Computed values

Cl3FrInTl in Cmmm by r²SCAN → mean In–neighbor distance (6 nearest neighbors) 3.308 Å
ordered InCl0.4Br0.6 in C2/m by r²SCAN → mean In–neighbor distance (6 nearest neighbors) 3.264 Å
ordered LiMgIn0.5Ga0.5O3 in C2 by HSE06 → mean In–neighbor distance (6 nearest neighbors) 2.152 Å, mean Ga–neighbor distance (6 nearest neighbors) 2.023 Å
InNb2O8Sc in P2 by r²SCAN → mean In–neighbor distance (6 nearest neighbors) 2.169 Å, mean Sc–neighbor distance (6 nearest neighbors) 2.135 Å